DFT results

IrAl3 [P63/mmc] was studied in DFT (r2SCAN) (remark: metallic, and in good metals electrons carry most of the heat), where its electronic contribution to the thermal conductivity at 300 K (Wiedemann–Franz law) equals 28 W/m·K, its ratio of bulk to shear moduli (K/G) equals 2.60, its P-wave velocity V$_{P}$ equals 5.81 km/s, its v$_{t}$ equals 2.93 km/s, its average speed of sound equals 3.28 km/s, its T$_{Debye}$ equals 394 K and its minimum phonon thermal conductivity equals 1.1 W/m·K.